[LDA] Ti2V2N (P4/mmm) (remark: doubtful: it includes the strain energy of another functional's geometry): formation energy referenced to the Pm-3m phases of Ti4N and V4N = -2.740 meV/atom